First-principles data

formula & theory & remark & energy change on dissociation at 0 K [eV] \\
\hline
gas-phase dissociation Sb(SiMe3)Cl2⁺ → Sb(SiMe3)Cl⁺ (rearranged) + Cl & ωB97M-V//ωB97X-D3(BJ) & not checked against measurements & 2.53 \\
gas-phase dissociation YCl2(OSiMe3)⁺ → YCl(OSiMe3) + Cl⁺ & ωB97M-V//ωB97X-D3(BJ) & not checked against measurements & 9.17 \\